DFT results

Within DFT-LDA, CoFe (#62) is found to have a density of states N(E) averaged over approximately E_F ± 0.2 eV of 1.023 states/eV per atom, a near-E_F spin polarization of -65.16 % and a largest atomic spin magnetic moment of 2.662 μ_B. Experiment gives Fe0.5Co0.5 (B2, Pm-3m) an ordered moment of 3 μB (for Fe, ordered alloy, approximate value, polarised neutron diffraction).
Within DFT (PBEsol), ZnIr₇ (#225) is found to have a Hill shear modulus of 180.1 GPa, a Young's modulus (Voigt–Reuss–Hill average) of 461.2 GPa, a single-crystal elastic constant C11 of 511.0 GPa, a single-crystal elastic constant C12 of 270.4 GPa, a single-crystal elastic constant C44 of 236.0 GPa and a ν_H of 0.281.
MnLiPO₅ (#2) was studied in GW (G₀W₀@HSE06), where its calculated E_g equals 3.3 eV.
Cu₃Ni₄ (#139) ((001) biaxial strain, ε_∥ = +1.5%, ε_⊥ = 0) was studied in r2SCAN meta-GGA, where its calculated E_g equals 0.0 eV.
Within DFT (PBEsol), SrGaTaS5 (C2/c) is found to have a mean atomic volume of 23 Å³/atom.
Al₄GaN₂P₃ (#160) ((10-10) biaxial strain, ε_∥ = +1.6%, ε_⊥ = 0) was studied in HSE06 hybrid DFT, where its calculated minimum vertical band gap equals 0.185 eV.
SnLa₂SrO₆ (#146) (+2% biaxial strain parallel to (0001)) was studied in HSE06 hybrid DFT (remark: doubtful), where its reciprocal of the direction-averaged inverse hole effective mass equals 1.558 m_0.
Zn₅Ag (#65) (-2.4% biaxial strain parallel to (001)) was studied in r2SCAN meta-GGA, where its longest center-to-vertex distance in the Zn coordination polyhedron equals 2.791 angstrom and its strain perpendicular to the (001) plane equals 3.097 %.
Within PBEsol+SOC, BeMnSe₂ (#115) (ferromagnetic alignment) is found to have a largest atomic spin magnetic moment of 4.242 μ_B and a largest absolute orbital contribution to an atom's magnetic moment of 0.013 μ_B.
Within DFT-LDA, Mn₆CAs₂ (#162) (under 10 GPa) is found to have a density of states N(E) averaged over approximately E_F ± 0.2 eV of 1.242 states/eV per atom and a largest atomic spin magnetic moment of 0.000 μ_B.
Ag₃KRb₂Sb₂ (#166) (-2% biaxial strain parallel to (10-10)) was studied in evGW@r2SCAN, where its calculated E_g equals 2.0 eV.
Nb₃GeO₆ (#182) was studied in SevenNet-l3i5 (machine-learned potential), where its mean atomic volume equals 14 Å³/atom.